BLYP gives rhombohedral GaCuSi₂O₆ (space group R3, rhombohedral) (ε_biax = +2% in the (0001) plane) a calculated VBM–CBM gap of 0.00 eV.